1. L10 VPt, (101) face, 15.4 Å film: r2SCAN mean distance to the nearest neighbour 2.634 Å, distance between the film's outermost nuclei 13.21 Å, shortest distance between two atoms 2.579 Å
2. hexagonal SrCuBi in P-6m2, (11-20) face, 4.5 Å film: r2SCAN mean distance to the nearest neighbour 2.725 Å, distance between the film's outermost nuclei 2.654 Å, shortest distance between two atoms 2.547 Å
3. monoclinic InAlSe2 in Cc, (010) face, 4.3 Å film: PBEsol mean distance to the nearest neighbour 2.453 Å, distance between the film's outermost nuclei 3.000 Å, shortest distance between two atoms 2.248 Å
4. tetragonal NdRu2Ge2 in I4/mmm, (100) face, 4.2 Å film: r2SCAN mean distance to the nearest neighbour 2.556 Å, distance between the film's outermost nuclei 2.860 Å, shortest distance between two atoms 2.500 Å
5. tetragonal MgZn2S3 in I-4m2, (100) face, 5.8 Å film: PBEsol mean distance to the nearest neighbour 2.303 Å, distance between the film's outermost nuclei 4.106 Å, shortest distance between two atoms 2.258 Å
6. TaNiP in Pnma, (100) surface, 9.1 Å film: r2SCAN mean distance to the nearest neighbour 2.343 Å, distance between the film's outermost nuclei 8.645 Å, shortest distance between two atoms 2.171 Å
7. trigonal BaIrGeO6 in P312, (11-20) face, 10.2 Å film: r2SCAN (remark: not the ground state) mean distance to the nearest neighbour 1.924 Å, distance between the film's outermost nuclei 10.29 Å, shortest distance between two atoms 1.695 Å
8. tetragonal CaNi4Sn2 in I4/mcm, (101) face, 8.1 Å film: r2SCAN mean distance to the nearest neighbour 2.500 Å, distance between the film's outermost nuclei 7.324 Å, shortest distance between two atoms 2.297 Å